compound	symmetry	functional	shear modulus G [GPa]	elastic modulus (E) [GPa]
Pd<sub>3</sub>CaSi<sub>2</sub>	No. 12	DFT-r2SCAN	52	137
RhZnF<sub>6</sub>	No. 148	DFT-r2SCAN	26	63
Mn2Te3O8	C2/c	r²SCAN+U	25	62
Mg<sub>3</sub>SeS<sub>2</sub>	No. 164	DFT-r2SCAN	53	129